Computed values

BaCuZn2F8 in P-1 | r²SCAN+U | electrons per atom (filled shells, F 2p) 5.8 | band centre from the valence band top (filled shells, F 2p) -2.76 eV
Sr4Pt3Bi8 in P-4m2 | r²SCAN+rVV10 | electrons per atom (filled shells, Pt 5d) 9.2 | band centre from the Fermi level (filled shells, Pt 5d) -3.28 eV | electrons per atom (filled shells, Bi 6s) 1.8 | band centre from the Fermi level (filled shells, Bi 6s) -10.88 eV | electrons per atom (filled shells, Bi 6p) 3.6 | band centre from the Fermi level (filled shells, Bi 6p) -2.36 eV
cadmium aluminum tantalum oxide Cd₂AlTaO₆ in P2₁/c | r²SCAN | electrons per atom (filled shells, O 2p) 5.1 | band centre from the valence band top (filled shells, O 2p) -2.40 eV
C₁₃H₁₂S₂ in P2₁2₁2 | r²SCAN+rVV10 | electrons per atom (filled shells, C 2p) 3.1 | electrons per atom (filled shells, H 1s) 0.7 | band centre from the valence band top (filled shells, H 1s) -6.15 eV | electrons per atom (filled shells, S 3p) 4.1 | band centre from the valence band top (filled shells, S 3p) -3.15 eV
Ta₃Cr₈Ga intermetallic in P3m1 | r²SCAN | electrons per atom (filled shells, Ga 4p) 2.5 | band centre from the Fermi level (filled shells, Ga 4p) -3.45 eV
UPd2Sn in Pnma | r²SCAN | electrons per atom (filled shells, Sn 5s) 1.3 | band centre from the Fermi level (filled shells, Sn 5s) -7.60 eV | electrons per atom (filled shells, Sn 5p) 2.6 | band centre from the Fermi level (filled shells, Sn 5p) -2.82 eV
Zr₄PdGa intermetallic in I422 | r²SCAN | electrons per atom (filled shells, Ga 4p) 2.6 | band centre from the Fermi level (filled shells, Ga 4p) -2.32 eV
La₂Rh₄Ga₃Al intermetallic in P4̄m2 | r²SCAN | electrons per atom (filled shells, La 5d) 1.9 | band centre from the Fermi level (filled shells, La 5d) -2.73 eV | electrons per atom (filled shells, La 4f) 0.2 | band centre from the Fermi level (filled shells, La 4f) -1.89 eV | electrons per atom (filled shells, Rh 4d) 8.4 | band centre from the Fermi level (filled shells, Rh 4d) -2.52 eV
Pr(HSeO₃)(SeO₃) in Pca2₁ | r²SCAN+rVV10 | electrons per atom (filled shells, Pr 5d) 1.1 | band centre from the valence band top (filled shells, Pr 5d) -3.20 eV | electrons per atom (filled shells, H 1s) 0.3 | band centre from the valence band top (filled shells, H 1s) -7.28 eV | electrons per atom (filled shells, Se 4p) 2.1 | band centre from the valence band top (filled shells, Se 4p) -4.77 eV
Fe₄Rh₂Ir₃ intermetallic in C2/m | r²SCAN | electrons per atom (filled shells, Fe 3d) 6.5 | band centre from the Fermi level (filled shells, Fe 3d) -3.46 eV | electrons per atom (filled shells, Rh 4d) 8.3 | band centre from the Fermi level (filled shells, Rh 4d) -2.99 eV | electrons per atom (filled shells, Ir 5d) 8.0 | band centre from the Fermi level (filled shells, Ir 5d) -3.40 eV
ZrMnFeP2 in I-4m2 | r²SCAN | electrons per atom (filled shells, P 3p) 3.5 | band centre from the Fermi level (filled shells, P 3p) -5.56 eV
Cu2GaTeS2 in Cc | r²SCAN | electrons per atom (filled shells, Cu 3d) 9.7 | band centre from the Fermi level (filled shells, Cu 3d) -2.19 eV | electrons per atom (filled shells, Ga 4s) 1.1 | band centre from the Fermi level (filled shells, Ga 4s) -7.60 eV | electrons per atom (filled shells, Ga 4p) 1.8 | electrons per atom (filled shells, Te 5s) 1.7
Ba5Ru2O9Cl2 in P63/mmc | r²SCAN | electrons per atom (filled shells, Cl 3p) 5.8 | band centre from the valence band top (filled shells, Cl 3p) -3.17 eV
NaHSO4 in P21/c | r²SCAN | electrons per atom (filled shells, H 1s) 0.4 | band centre from the valence band top (filled shells, H 1s) -7.82 eV | electrons per atom (filled shells, S 3p) 1.3 | band centre from the valence band top (filled shells, S 3p) -5.95 eV | electrons per atom (filled shells, O 2p) 4.9 | band centre from the valence band top (filled shells, O 2p) -2.72 eV
CoRu₅Ga₆ intermetallic in Immm | r²SCAN | electrons per atom (filled shells, Ga 4p) 2.0 | band centre from the Fermi level (filled shells, Ga 4p) -4.05 eV
C14H19NO5 in P-1 | r²SCAN+rVV10 | electrons per atom (filled shells, N 2p) 3.2 | band centre from the valence band top (filled shells, N 2p) -4.64 eV
La3Pd7Ge2 in I4/mmm | r²SCAN | electrons per atom (filled shells, La 5d) 2.1 | band centre from the Fermi level (filled shells, La 5d) -2.73 eV | electrons per atom (filled shells, La 4f) 0.2 | band centre from the Fermi level (filled shells, La 4f) -2.48 eV | electrons per atom (filled shells, Pd 4d) 9.3 | band centre from the Fermi level (filled shells, Pd 4d) -3.18 eV
bismuth gold sulfide BiAuS₂ in P1 | r²SCAN+rVV10 | electrons per atom (filled shells, Bi 6s) 1.9 | band centre from the valence band top (filled shells, Bi 6s) -10.21 eV | electrons per atom (filled shells, Bi 6p) 2.3 | electrons per atom (filled shells, Au 5d) 9.5 | band centre from the valence band top (filled shells, Au 5d) -3.06 eV | electrons per atom (filled shells, S 3p) 4.6
LaCuGeN in P4/nmm | r²SCAN | electrons per atom (filled shells, Ge 4s) 1.3 | band centre from the Fermi level (filled shells, Ge 4s) -8.85 eV | electrons per atom (filled shells, Ge 4p) 2.8 | band centre from the Fermi level (filled shells, Ge 4p) -3.59 eV | electrons per atom (filled shells, N 2p) 4.0 | band centre from the Fermi level (filled shells, N 2p) -3.51 eV
calcium copper zinc arsenide Ca₄Cu₃Zn₂As₅ in P6₃/mmc | r²SCAN | electrons per atom (filled shells, Cu 3d) 9.8 | band centre from the valence band top (filled shells, Cu 3d) -3.60 eV | electrons per atom (filled shells, Zn 3d) 10 | band centre from the valence band top (filled shells, Zn 3d) -8.25 eV | electrons per atom (filled shells, As 4s) 1.7 | band centre from the valence band top (filled shells, As 4s) -11.83 eV
rubidium yttrium zinc selenide RbYZnSe₃ in Cmcm | r²SCAN+rVV10 | electrons per atom (filled shells, Rb 4p) 6.0 | band centre from the valence band top (filled shells, Rb 4p) -10.40 eV | electrons per atom (filled shells, Y 4d) 1.8 | electrons per atom (filled shells, Zn 3d) 10 | band centre from the valence band top (filled shells, Zn 3d) -6.42 eV | electrons per atom (filled shells, Se 4p) 5.0
lanthanum rhodium indium germanide La₂Rh₃InGe₄ in P4̄m2 | r²SCAN | electrons per atom (filled shells, In 5s) 1.0 | band centre from the Fermi level (filled shells, In 5s) -6.70 eV | electrons per atom (filled shells, In 5p) 2.0 | band centre from the Fermi level (filled shells, In 5p) -4.05 eV | electrons per atom (filled shells, Ge 4s) 1.3 | band centre from the Fermi level (filled shells, Ge 4s) -8.93 eV
La5Ir6In11 in Cmmm | r²SCAN | electrons per atom (filled shells, La 5d) 2.1 | band centre from the Fermi level (filled shells, La 5d) -2.55 eV | electrons per atom (filled shells, La 4f) 0.2 | band centre from the Fermi level (filled shells, La 4f) -1.63 eV | electrons per atom (filled shells, Ir 5d) 8.1 | band centre from the Fermi level (filled shells, Ir 5d) -2.46 eV
ScNbIr₂Bi₂ intermetallic in Pmn2₁ | r²SCAN | electrons per atom (filled shells, Sc 3d) 1.8 | band centre from the valence band top (filled shells, Sc 3d) -2.05 eV | electrons per atom (filled shells, Nb 4d) 4.1 | band centre from the valence band top (filled shells, Nb 4d) -2.69 eV | electrons per atom (filled shells, Ir 5d) 8.1 | band centre from the valence band top (filled shells, Ir 5d) -3.05 eV
MgAu₆Zn₂ intermetallic in P3̄m1 | r²SCAN | electrons per atom (filled shells, Au 5d) 9.8 | band centre from the Fermi level (filled shells, Au 5d) -4.73 eV | electrons per atom (filled shells, Zn 3d) 10 | band centre from the Fermi level (filled shells, Zn 3d) -7.75 eV
K2Sc2HfTe6 in C2/m | r²SCAN+rVV10 | electrons per atom (filled shells, K 3p) 6.0 | band centre from the valence band top (filled shells, K 3p) -14.47 eV | electrons per atom (filled shells, Sc 3d) 1.7 | electrons per atom (filled shells, Hf 5d) 2.7 | electrons per atom (filled shells, Te 5s) 1.8 | band centre from the valence band top (filled shells, Te 5s) -10.80 eV
La₆MgCu intermetallic in I4/mmm | r²SCAN | electrons per atom (filled shells, La 5d) 2.4 | band centre from the Fermi level (filled shells, La 5d) -1.03 eV | electrons per atom (filled shells, La 4f) 0.1 | band centre from the Fermi level (filled shells, La 4f) -0.69 eV | electrons per atom (filled shells, Cu 3d) 9.7 | band centre from the Fermi level (filled shells, Cu 3d) -2.62 eV
La₃Mo₄O₁₆F in P1̄ | r²SCAN | electrons per atom (filled shells, O 2p) 4.7 | band centre from the valence band top (filled shells, O 2p) -1.84 eV | electrons per atom (filled shells, F 2p) 5.5 | band centre from the valence band top (filled shells, F 2p) -2.90 eV
thallium actinium chloride TlAcCl₄ in Pnma | r²SCAN+rVV10 | electrons per atom (filled shells, Tl 6s) 1.9 | band centre from the valence band top (filled shells, Tl 6s) -2.84 eV | electrons per atom (filled shells, Tl 6p) 0.7 | electrons per atom (filled shells, Ac 6d) 1.6 | electrons per atom (filled shells, Ac 5f) 0.4 | band centre from the valence band top (filled shells, Ac 5f) -2.40 eV
FrHgSbTe₃ in P2₁/m | r²SCAN+rVV10 | electrons per atom (filled shells, Hg 5d) 10 | band centre from the valence band top (filled shells, Hg 5d) -6.68 eV | electrons per atom (filled shells, Sb 5s) 1.9 | band centre from the valence band top (filled shells, Sb 5s) -8.38 eV | electrons per atom (filled shells, Sb 5p) 2.7 | electrons per atom (filled shells, Te 5s) 1.9
K₃Re₂OBr₁₀ in I422 | r²SCAN+rVV10 | electrons per atom (filled shells, Br 4p) 5.4 | band centre from the valence band top (filled shells, Br 4p) -2.65 eV
lithium aluminum selenide LiAl₅Se₈ in P4̄2m | r²SCAN+rVV10 | electrons per atom (filled shells, Al 3p) 1.6 | electrons per atom (filled shells, Se 4p) 4.7 | band centre from the valence band top (filled shells, Se 4p) -2.75 eV